We ran DFT (r2SCAN) on a Si self-interstitial in α-quartz SiO2 (total magnetization (μB): 0 for q = +2, 1 for q = +1, metastable minimum for q = +1) (remark: one vibration describes it poorly; from an extrapolated curve; such barriers missed their lab check, and real ones can be far lower) and found that its classical capture barrier from the configuration-coordinate curves (electron capture at charge +2) is 0.30 eV.